DFT results

K₂CdSiS₄ (space group I-42m, No. 121) / PET-OMAD-S (machine-learned potential) / shear modulus (VRH average) 13.16 GPa / VRH Young's modulus 34.02 GPa / single-crystal elastic constant C11 48.60 GPa / single-crystal elastic constant C12 12.03 GPa / single-crystal elastic constant C13 10.03 GPa / single-crystal elastic constant C33 94.21 GPa
In₂Ga₅N₇ (space group I-4m2, No. 119) / PET-OMAD-S (machine-learned potential) / shear modulus (VRH average) 78.45 GPa / VRH Young's modulus 202.8 GPa / single-crystal elastic constant C11 293.9 GPa / single-crystal elastic constant C12 62.19 GPa / single-crystal elastic constant C13 131.8 GPa / single-crystal elastic constant C33 229.6 GPa
Mg₂CdZnS₄ (space group I-42m, No. 121) / PET-OMAD-S (machine-learned potential) / shear modulus (VRH average) 19.93 GPa / VRH Young's modulus 53.96 GPa / single-crystal elastic constant C11 77.87 GPa / single-crystal elastic constant C12 54.75 GPa / single-crystal elastic constant C13 53.43 GPa / single-crystal elastic constant C33 75.64 GPa
OsPdBi (space group F-43m, No. 216) / PET-OMat-S (machine-learned potential) / shear modulus (VRH average) 31.53 GPa / VRH Young's modulus 87.57 GPa / single-crystal elastic constant C11 167.3 GPa / single-crystal elastic constant C12 113.0 GPa / single-crystal elastic constant C44 34.83 GPa / Poisson's ratio (Voigt–Reuss–Hill average) 0.389
full-Heusler Sr₂AuBi / PBEsol / shear modulus (VRH average) 23.18 GPa / VRH Young's modulus 58.44 GPa / single-crystal elastic constant C11 81.63 GPa / single-crystal elastic constant C12 20.14 GPa / single-crystal elastic constant C44 19.17 GPa
Al₃PAs₂ (space group P6₃mc, No. 186) / PET-OMAD-S+D3(BJ) (machine-learned potential) / shear modulus (VRH average) 37.27 GPa / VRH Young's modulus 96.36 GPa / single-crystal elastic constant C11 133.5 GPa / single-crystal elastic constant C12 60.10 GPa / single-crystal elastic constant C13 39.73 GPa / single-crystal elastic constant C33 151.9 GPa
SnPb5Si4Ge2 (space group Cm) / MACE-MPA-0 (machine-learned potential) / shear modulus (VRH average) 13.43 GPa / VRH Young's modulus 36.42 GPa / highest zone-center phonon frequency of the computed cell 290.3 cm^-1 / energy of mixing ΔE_mix (reference states: Sn₃Si₂Ge and Pb₃Si₂Ge, both in space group Imm2) 10.35 meV per atom / Poisson's ratio (Voigt–Reuss–Hill average) 0.355 / longitudinal acoustic velocity (polycrystalline average) 3.040 km s⁻¹
Ba₂ScTiO₆ (space group Fm-3m, No. 225) / SevenNet-l3i5 (machine-learned potential) / shear modulus (VRH average) 71.46 GPa / VRH Young's modulus 183.6 GPa / single-crystal elastic constant C11 241.2 GPa / single-crystal elastic constant C12 92.79 GPa / single-crystal elastic constant C44 69.67 GPa / Poisson's ratio (Voigt–Reuss–Hill average) 0.285
CsTiO₆Cl (space group P312, No. 149) / LDA / shear modulus (VRH average) 27.46 GPa / VRH Young's modulus 73.20 GPa / single-crystal elastic constant C11 169.0 GPa / single-crystal elastic constant C12 103.2 GPa / single-crystal elastic constant C13 25.68 GPa
CGe₈Si₃ (space group P3m1, No. 156) / PET-OMAD-S (machine-learned potential) / shear modulus (VRH average) 44.24 GPa / VRH Young's modulus 111.6 GPa / single-crystal elastic constant C11 133.2 GPa / single-crystal elastic constant C12 54.42 GPa / single-crystal elastic constant C13 36.56 GPa / single-crystal elastic constant C33 183.0 GPa
ordered Sc₀.₅Al₀.₅N (space group Pmmm, No. 47) / PBEsol / shear modulus (VRH average) 170.6 GPa / VRH Young's modulus 411.0 GPa / Poisson's ratio (Voigt–Reuss–Hill average) 0.204 / longitudinal acoustic velocity (polycrystalline average) 10.42 km s⁻¹ / transverse wave speed cT in a polycrystalline solid 6.351 km s⁻¹
Cs₄Cu₄Te₃Se (space group Cm, No. 8) / PBEsol / shear modulus (VRH average) 5.08 GPa / VRH Young's modulus 13.55 GPa / highest zone-center phonon frequency of the computed cell 312.2 cm^-1 / energy of mixing ΔE_mix (reference states: CsCuSe and CsCuTe, both in space group Cmcm) 3.236 meV per atom / Poisson's ratio (Voigt–Reuss–Hill average) 0.334 / longitudinal acoustic velocity (polycrystalline average) 2.148 km s⁻¹
LaGd₂In (space group P4/mmm, No. 123) / MACE-MPA-0 (machine-learned potential) (remark: not the ground state) / shear modulus (VRH average) 25.31 GPa / VRH Young's modulus 64.16 GPa / single-crystal elastic constant C11 71.34 GPa / single-crystal elastic constant C12 23.28 GPa / single-crystal elastic constant C13 39.43 GPa / single-crystal elastic constant C33 69.83 GPa
In₃As₂Sb (space group I-4m2, No. 119) / PET-OMAD-S (machine-learned potential) / shear modulus (VRH average) 21.82 GPa / VRH Young's modulus 56.83 GPa / single-crystal elastic constant C11 82.54 GPa / single-crystal elastic constant C12 23.11 GPa / single-crystal elastic constant C13 38.70 GPa / single-crystal elastic constant C33 65.63 GPa
ZrIr₂Pt (space group P4/mmm, No. 123) / PET-OMat-S (machine-learned potential) / shear modulus (VRH average) 151.6 GPa / VRH Young's modulus 377.4 GPa / single-crystal elastic constant C11 405.0 GPa / single-crystal elastic constant C12 169.2 GPa / single-crystal elastic constant C13 171.6 GPa / single-crystal elastic constant C33 383.9 GPa
CsCuC₂ (space group P4/mmm, No. 123) / PBEsol / shear modulus (VRH average) 13.15 GPa / VRH Young's modulus 34.38 GPa / single-crystal elastic constant C11 24.98 GPa / single-crystal elastic constant C12 14.80 GPa / single-crystal elastic constant C13 0.19 GPa